Calculated properties

r2SCAN gives CoFe2GaN (P4/mmm, #123) an interband part of Im ε(ω) at a photon energy of 0.5 eV of 38, an interband part of Im ε(ω) at a photon energy of 0.75 eV of 44, an interband part of Im ε(ω) at a photon energy of 1 eV of 37, an interband part of Im ε(ω) at a photon energy of 1.25 eV of 24, an interband part of Im ε(ω) at a photon energy of 1.5 eV of 21 and an interband part of Im ε(ω) at a photon energy of 2 eV of 15.
r2SCAN gives CuIr5Mg6 (Cmmm, #65) an intraband plasma frequency of 5.57 eV, a root-mean-square Fermi velocity of 5.96 ×10⁵ m/s, an interconnect figure of merit ρλ of 10.8 ×10⁻¹⁶ Ω m², a minimum plasma frequency of 5.04 eV, an ωp,max of 6.09 eV and a resistivity × MFP along the best axis of 9.22 ×10⁻¹⁶ Ω m².
r²SCAN+rVV10 predicts that Cs6OsP4 (P6_3mc, #186) has an Os 5d PDOS at EF (states/eV/Os atom) of 0.76 and a P 3p PDOS at EF (states/eV/P atom) of 0.29.
r²SCAN+rVV10 predicts that InAlBi2 (I-42d) has a mean atomic volume of 34.7 Å3/atom.
r²SCAN+rVV10 gives Ni2S3Ti (P2_1/m, #11) an average Bader charge of Ni of 0.37 e, an average Bader charge of Ti of 1.66 e and an average Bader charge of S of -0.80 e.
r2SCAN predicts that AuGaLaZn2 (Imm2, #44) has a zinc 3d occupation number per atom of 10, a zinc 3d band centre (filled states only, Fermi level at zero) of -7.34 eV, a gallium 4s occupation number per atom of 1.4, a gallium 4s band centre (filled states only, Fermi level at zero) of -6.48 eV, a gallium 4p occupation number per atom of 2.9 and a gallium 4p band centre (filled states only, Fermi level at zero) of -2.40 eV.
r²SCAN+U predicts that Nd3O8Se2Ti3 (P2_1/m, #11) has a closest Ti–O contact distance of 1.79 Å, a closest Nd–O contact distance of 2.33 Å, a closest Ti–Se contact distance of 3.01 Å and a closest Nd–Se contact distance of 3.03 Å.
r²SCAN+rVV10 shifted to the HSE06 gap gives Cl6Cs2EuRb (R-3m, #166) a refractive index for 589 nm light polarised normal to the c axis of 1.60 and a RI at 589 nm (along c) of 1.59.
r²SCAN+rVV10 gives α-HgI2 an elastic constant C11 of 32.0 GPa, an elastic constant C12 of 5.9 GPa, an elastic constant C13 of 12.1 GPa, an elastic constant C33 of 16.4 GPa, an elastic constant C44 of 6.0 GPa and an elastic constant C66 of 2.4 GPa.
r2SCAN gives Ba3Cl2Dy2O5 (I4/mmm, #139) a B/G of 2.11, a longitudinal sound velocity of 4.44 km s⁻¹, a S-wave velocity VS of 2.39 km s⁻¹, an average speed of sound of 2.67 km s⁻¹, a Debye temp. of 292 K and a κL,min of 0.69 W/m-K.
r2SCAN predicts that Hf3Pt3Ti2 (P6_3/mcm, #193) has a net magnetization of 0.00 μ_B/atom.
r2SCAN predicts that Al6AuLa2Si4 (R-3m, #166) has a mean atomic volume of 20.9 Å3/atom.